formula; space group; system; theory; remark; result
CuGeSiP3; Cm; for T = 300 K; r2SCAN; -; "phonon frequency below which 50% of the heat is carried 55 cm⁻¹; phonon frequency below which 90% of the heat is carried 125 cm⁻¹"
Mg7CuO8; P4/mmm; -; HSE06; -; "electronic contribution to the dielectric constant 3.34; refraction index 1.83; linear birefringence 0.006; sub-bandgap reflectance 0.086; clamped-ion polarisability 15.5 Å³ per formula unit"
cubic perovskite HgRbF3; Pm-3m; mobile electrons; HSE06 + spin-orbit coupling; -; "thermoelectric power at 600 K and a carrier density of 1e+18 cm⁻³ -458 μV/K; thermoelectric power at 600 K and a carrier density of 1e+19 cm⁻³ -264 μV/K; thermoelectric power at 600 K and a carrier density of 1e+20 cm⁻³ -99 μV/K"
CaV2O6; C2/m; electrons; r2SCAN + spin-orbit coupling; The electrons are so heavy that they may hop rather than move in bands, which the calculation assumes; "thermoelectric power at 900 K and a carrier density of 1e+18 cm⁻³ -897 μV/K; thermoelectric power at 900 K and a carrier density of 1e+19 cm⁻³ -699 μV/K; thermoelectric power at 900 K and a carrier density of 1e+20 cm⁻³ -500 μV/K; thermoelectric power at 900 K and a carrier density of 1e+21 cm⁻³ -300 μV/K"
HoAuIn; P-62m; -; r2SCAN; -; ħω_ph at 50% of cumulative ρ(77 K) 6.8 meV
YCl3; C2/m; -; r2SCAN+rVV10; -; minimum yttrium–chlorine bond distance d_min 2.64 angstrom
WSrO4; P4/nbm; hole transport; HSE06 + spin-orbit coupling; -; "thermoelectric power at 900 K and a carrier density of 1e+18 cm⁻³ 874 μV/K; thermoelectric power at 900 K and a carrier density of 1e+19 cm⁻³ 676 μV/K; thermoelectric power at 900 K and a carrier density of 1e+20 cm⁻³ 477 μV/K; thermoelectric power at 900 K and a carrier density of 1e+21 cm⁻³ 277 μV/K"
PbCl2-type BaBrCl; -; -; r2SCAN+rVV10; -; "root mean square displacement (RMSD) of Cl along the crystallographic a axis at 298 K 0.159 angstrom; root mean square displacement (RMSD) of Cl along the crystallographic b axis at 298 K 0.170 angstrom; r.m.s. amplitude of thermal vibration of Cl along the c-axis at T = 298 K 0.176 angstrom"